CuSe₄Zr₂ in No. 227 by r2SCAN meta-GGA -> reflectivity (450 nm) 25 %, reflectivity (550 nm) 36 %, reflectivity (633 nm) 38 %, reflectivity (650 nm) 37 %
AlBaCaPd in No. 160 by r²SCAN+rVV10 -> reflectivity (450 nm) 55 %, reflectivity (550 nm) 64 %, reflectivity (633 nm) 69 %, reflectivity (650 nm) 70 %
Ag₂InSn in No. 123 by r2SCAN meta-GGA -> reflectivity (450 nm) 72 %, reflectivity (550 nm) 71 %, reflectivity (633 nm) 77 %, reflectivity (650 nm) 78 %
Ni₄Pt₃ in No. 71 by r2SCAN meta-GGA -> reflectivity (450 nm) 65 %, reflectivity (550 nm) 70 %, reflectivity (633 nm) 72 %, reflectivity (650 nm) 72 %
NNi₂Ta₄ in No. 227 by r2SCAN meta-GGA -> reflectivity (450 nm) 49 %, reflectivity (550 nm) 50 %, reflectivity (633 nm) 53 %, reflectivity (650 nm) 52 %
Sb₃Sn₃Zr₁₀ in No. 189 by r2SCAN meta-GGA -> reflectivity (450 nm) 47 %, reflectivity (550 nm) 49 %, reflectivity (633 nm) 51 %, reflectivity (650 nm) 51 %
Bi₂Nb in No. 140 by r²SCAN+rVV10 -> reflectivity (450 nm) 53 %, reflectivity (550 nm) 54 %, reflectivity (633 nm) 53 %, reflectivity (650 nm) 52 %
AgGe₂Y in No. 11 by r2SCAN meta-GGA -> reflectivity (450 nm) 55 %, reflectivity (550 nm) 56 %, reflectivity (633 nm) 53 %, reflectivity (650 nm) 52 %
PScTeZr in No. 160 by r2SCAN meta-GGA -> reflectivity (450 nm) 37 %, reflectivity (550 nm) 37 %, reflectivity (633 nm) 39 %, reflectivity (650 nm) 41 %
Ca₅Rh₂Zn₅ in No. 12 by r2SCAN meta-GGA -> reflectivity (450 nm) 55 %, reflectivity (550 nm) 57 %, reflectivity (633 nm) 58 %, reflectivity (650 nm) 59 %
Ba3La3YSe8 in R-3m by r²SCAN+rVV10 -> reflectivity (450 nm) 17 %, reflectivity (550 nm) 12 %, reflectivity (633 nm) 10 %, reflectivity (650 nm) 10 %
ScSn₂Zr₂ in No. 127 by r2SCAN meta-GGA -> reflectivity (450 nm) 44 %, reflectivity (550 nm) 47 %, reflectivity (633 nm) 47 %, reflectivity (650 nm) 48 %
P₆Sc₅Ti in No. 12 by r2SCAN meta-GGA -> reflectivity (450 nm) 42 %, reflectivity (550 nm) 43 %, reflectivity (633 nm) 43 %, reflectivity (650 nm) 42 %
In₅MgSn in No. 123 by r2SCAN meta-GGA -> reflectivity (450 nm) 84 %, reflectivity (550 nm) 86 %, reflectivity (633 nm) 86 %, reflectivity (650 nm) 86 %
H₆IrK₄ in No. 229 by r2SCAN meta-GGA -> reflectivity (450 nm) 6 %, reflectivity (550 nm) 2 %, reflectivity (633 nm) 2 %, reflectivity (650 nm) 3 %
EuGe₂Ru₂ in No. 139 by r2SCAN meta-GGA -> reflectivity (450 nm) 41 %, reflectivity (550 nm) 44 %, reflectivity (633 nm) 44 %, reflectivity (650 nm) 44 %
La₃Si₄Zn₂ in No. 12 by r2SCAN meta-GGA -> reflectivity (450 nm) 40 %, reflectivity (550 nm) 46 %, reflectivity (633 nm) 51 %, reflectivity (650 nm) 52 %
avicennite (dithallium trioxide) by r2SCAN meta-GGA -> reflectivity (450 nm) 20 %, reflectivity (550 nm) 21 %, reflectivity (633 nm) 21 %, reflectivity (650 nm) 21 %
Bi₃Hf₅Zn in No. 193 by r2SCAN meta-GGA -> reflectivity (450 nm) 43 %, reflectivity (550 nm) 52 %, reflectivity (633 nm) 57 %, reflectivity (650 nm) 57 %
BaPt2Sb2 in P21/m by r2SCAN meta-GGA -> reflectivity (450 nm) 36 %, reflectivity (550 nm) 43 %, reflectivity (633 nm) 50 %, reflectivity (650 nm) 52 %
Au₂BiY in No. 225 by r2SCAN meta-GGA -> reflectivity (450 nm) 71 %, reflectivity (550 nm) 65 %, reflectivity (633 nm) 64 %, reflectivity (650 nm) 64 %
HPU in No. 187 by r2SCAN meta-GGA -> reflectivity (450 nm) 44 %, reflectivity (550 nm) 39 %, reflectivity (633 nm) 43 %, reflectivity (650 nm) 42 %
W4Pt5Cu in P4/mmm by r2SCAN meta-GGA -> reflectivity (450 nm) 60 %, reflectivity (550 nm) 58 %, reflectivity (633 nm) 59 %, reflectivity (650 nm) 61 %
Mg₂NOY₆ in No. 225 by r2SCAN meta-GGA -> reflectivity (450 nm) 50 %, reflectivity (550 nm) 51 %, reflectivity (633 nm) 43 %, reflectivity (650 nm) 44 %